Simulation summary

1. OsGa3 in P42/mnm, no. 136: MPB, on r2SCAN+rVV10 with the gap of HSE06 (remark: the shortest wavelength that was tried) minimum wavelength for anomalous GVD in a waveguide 1217 nm